## tetragonal Zn4GeTeSe4 (space group I4/m, No. 87)
DFT-HSE06 results
DOS within ~0.2 eV of EF: 0.116 states/eV per atom

## tetragonal Ag2CuNTe4 (space group I-4, No. 82)
EV93 results
DOS within ~0.2 eV of EF: 0.341 states/eV per atom

## cubic W3Au (space group Pm-3n, No. 223), uniaxially strained by +0.8% along [111]
DFT-r2SCAN results
remark: doubtful
DOS within ~0.2 eV of EF: 0.595 states/eV per atom

## hexagonal close-packed nickel
r2SCAN+rVV10 results
DOS within ~0.2 eV of EF: 1.535 states/eV per atom
average Fermi velocity: 2.548 10⁵ m/s
spin polarization P close to the Fermi level: -81.16 %
modulus of rigidity (Hill average): 91.77 GPa
modulus of elasticity (Hill average): 240.5 GPa
largest atomic spin magnetic moment: 0.749 μB
lab value: Ni (Fm-3m): shear modulus 76 GPa (electroformed), Young's modulus 210 GPa (approximate); Ni (fcc, Fm-3m): ordered moment 0.6 μB (for Ni, 0 K, neutron diffraction)

## HfAg (space group P4/nmm)
DFT-HSE06 results
DOS within ~0.2 eV of EF: 0.408 states/eV per atom
average Fermi velocity: 5.897 10⁵ m/s

## tetragonal HfIr (space group P4/mmm, No. 123), constrained to the NbIr lattice
WC results
DOS within ~0.2 eV of EF: 0.794 states/eV per atom
average Fermi velocity: 6.450 10⁵ m/s

## rhombohedral rhodium(IV) oxide (RhO2) (space group R-3m, No. 166), constrained to the CoO2 lattice
DFT (LDA) results
DOS within ~0.2 eV of EF: 1.155 states/eV per atom
average Fermi velocity: 1.436 10⁵ m/s
spin polarization P close to the Fermi level: -7.20 %
largest atomic spin magnetic moment: 0.237 μB

## hexagonal NiCo6Ge (space group P-6m2, No. 187)
LDA (VWN) results
DOS within ~0.2 eV of EF: 1.238 states/eV per atom
spin polarization P close to the Fermi level: -65.78 %
largest atomic spin magnetic moment: 1.414 μB

## LaFeGa3 (space group I4mm)
DFT-PBEsol results
DOS within ~0.2 eV of EF: 1.002 states/eV per atom
spin polarization P close to the Fermi level: -49.07 %
largest atomic spin magnetic moment: 1.820 μB

## Cd3Be2Se3Te2 (space group R3m), at 4 GPa
DFT-PBEsol results
DOS within ~0.2 eV of EF: 0.241 states/eV per atom

## trigonal Pb4CGe3 (space group P3m1, No. 156)
DFT-PBEsol results
DOS within ~0.2 eV of EF: 0.349 states/eV per atom

## tetragonal Ti4NbMoNi2 (space group P4/mmm, No. 123)
DFT-HSE06 results
DOS within ~0.2 eV of EF: 0.684 states/eV per atom
modulus of rigidity (Hill average): 52.63 GPa
modulus of elasticity (Hill average): 142.5 GPa
C11: 250.8 GPa
C12: 136.1 GPa
C13: 106.7 GPa